DFT results

When ordered Hf0.75Ti0.25O2 (I-42m, no. 121) is calculated with GGA-PBE (remark: doubtful: the cell and its end members may not have kept one structure), the formation energy referenced to the P42/nmc phases of HfO2 and TiO2 is -29.76 meV per atom.
When ordered Hf0.25Ti0.75O2 (I-42m, no. 121) is calculated with PET-MAD-S 1.6 (machine-learned potential) (remark: doubtful: the cell and its end members may not have kept one structure), the formation energy referenced to the P42/nmc phases of HfO2 and TiO2 is -13.98 meV per atom.
We ran HSEsol on ordered Hf0.5Ti0.5O2 (I4_1/a, no. 88) (remark: doubtful: it includes the strain energy of another functional's geometry) and found that its formation energy referenced to the P42/nmc phases of HfO2 and TiO2 is -63.22 meV per atom.